formula & system & theory & remark & core-level Co 2p3/2 binding-energy shift (relative to the substrate's own line) [eV] \\
\hline
uncovered (0001) face of cobalt & surface Co atom (bonded to 9 Co, and to Ti of the adsorbate; 0.1 Å below the adsorbate-free surface's top heavy atom) beside the adsorbed product of the step TiCl4 → TiCl3* + Cl*, adsorbed at a surface density of 1.19 × 10¹⁴ per cm² & PBEsol ΔSCF on r2SCAN+rVV10 geometries & its lab check passed, but had no case like this; the product may have lower forms; about the mean of a spin-split line & 0.18 \\